Calculated properties

Formula & Space group & Method & Remark & top zone-centre optical mode [cm⁻¹] \\
\hline
Mo6Ru7 & R-3m & PBEsol & without LO-TO splitting & 322 \\
Al$_{3}$CuNi$_{2}$ & #156 & EAM (force field) & doubtful: it relaxed to a cell whose proportions differ from the given one's by over 8%; without LO-TO splitting & 298 \\
ZrAgPb & I4/mmm & MACE-MPA-0 (machine-learned potential) & without LO-TO splitting & 161 \\
AlPtCoTi & #93 & PBEsol & without LO-TO splitting & 389 \\
AlMn$_{2}$V$_{3}$ & #123 & HSE06 & without LO-TO splitting & 369 \\
Au$_{4}$CoY$_{5}$ & #123 & PET-OMat-S (machine-learned potential) & without LO-TO splitting & 181 \\
C$_{3}$H$_{3}$BrN$_{2}$S$_{3}$ & #11 & rVV10 & without LO-TO splitting & 3067 \\
SnNiCu$_{2}$ & #123 & optB88-vdW & without LO-TO splitting & 220 \\
IrCa$_{2}$O$_{4}$ & #139 & MACE-MPA-0 (machine-learned potential) & without LO-TO splitting & 780 \\
Nb4Cu3 & I4/mmm & PET-OMAD-S (machine-learned potential) & without LO-TO splitting & 236 \\
Cd$_{4}$PbS$_{5}$ & #139 & PBEsol & without LO-TO splitting & 275 \\
SnZn$_{2}$Te$_{3}$ & #164 & HSE06 & without LO-TO splitting & 150 \\